DFT results

Within r²SCAN+rVV10, the reaction BCl3 → BCl2* + Cl* (dissociative adsorption) on Ge(100)-p(2×2) with tilted dimers and no adsorbates (1.28 nm² surface cell) is found to have a bond distance of the new B-Ge bond in the product state of 2.05 Å and a bond distance of the new Cl-Ge bond in the product state of 2.21 Å.